First-principles data

CsSH in I4/m was studied in r2SCAN meta-GGA, where its magnetic moment equals 0.0 μB/atom.
RbAu in Fm-3m, #225 was studied in r²SCANh, where its magnetic moment equals 0.0 μB/atom.
Within r2SCAN meta-GGA, Ti3Sn2O8 in R-3m is found to have a magnetic moment of 0.0 μB/atom.
Within r²SCAN+rVV10, Cs2Rb3SnP3 in P2_1/c, #14 is found to have a magnetic moment of 0.0 μB/atom.
Within r²SCAN+rVV10, NaSc2ZrO2N2 in P6_3/mmc, #194 is found to have a magnetic moment of 0.0 μB/atom.
IrTe3 in Pca21 was studied in r²SCAN+rVV10, where its magnetic moment equals 0.0 μB/atom.
Th3P4 in I-43d, #220 was studied in HSE06 hybrid DFT, where its magnetic moment equals 0.0 μB/atom.
Within r²SCAN+rVV10, LiY6Al3Se14 in P3 is found to have a magnetic moment of 0.0 μB/atom.
Ta3Ga in Pm-3n, #223 was studied in r2SCAN meta-GGA, where its magnetic moment equals 0.0 μB/atom.
Within r2SCAN meta-GGA, Zn3As2Se6 in I-43m, #217 is found to have a magnetic moment of 0.0 μB/atom.
Within r2SCAN meta-GGA, HfZrC in R-3m is found to have a magnetic moment of 0.0 μB/atom.
Within r2SCAN meta-GGA, Zn3BeTe4 in P-43m, #215 is found to have a magnetic moment of 0.0 μB/atom.